Compound  Space group  Functional  Result
La₂LuRhO₆  P2₁/c, monoclinic  DFT (r2SCAN)  5d-projected electron count per La site in the occupied bands 1.1; lanthanum 5d band centre (filled states only, valence band top at zero) -3.87 eV; 4f-projected electron count per La site in the occupied bands 0.2; lanthanum 4f band centre (filled states only, valence band top at zero) -2.82 eV; 5d-projected electron count per Lu site in the occupied bands 1.2; lutetium 5d band centre (filled states only, valence band top at zero) -3.96 eV
BaNdMn₂O₅  P4/mmm, tetragonal  r2SCAN+U  optical reflectivity R at 450 nm 14 %; optical reflectivity R at 550 nm 11 %; optical reflectivity R at 633 nm 8 %; optical reflectivity R at 650 nm 8 %
K₄Mn₃F₁₂  I4₁/amd, tetragonal  hybrid DFT (HSE06)  largest sphere-integrated Mn moment magnitude 4.20 μ_B
KTlPuBr₆  P-31c, trigonal  r2SCAN+rVV10  magnetization 0.14 T
KTlZnBr₄  P2₁/m, monoclinic  r2SCAN + SOC  r2SCAN-calculated gap including spin-orbit effects 4.00 eV
Cs2NaSbBr6  Fm-3m  r2SCAN+rVV10 shifted to the HSE06 gap  E_onset (direct absorption, α = 10/μm) 3.54 eV; absorption coefficient at 589 nm from direct transitions 0.00 per μm; ideal PCE at 0.5 μm absorber thickness (direct transitions only) 1.5 %
KNaFe₂Cl₈  C2/m, monoclinic  r2SCAN+U+rVV10  electron effective mass m_n* (density of states) 23 m₀; effective density of states in the conduction band at room temperature 2.7e+21 cm⁻³; energy separation to the next conduction band of the same spin 0.00 eV; hole effective mass 6.8 m₀; DOS effective mass m*_DOS (holes) 6.5 m₀; valence band effective density of states N_v at room temperature 4.1e+20 cm⁻³
Sr2BiZnO5  Cmc21  DFT (r2SCAN)  DOS at E_F 0.20 per eV per atom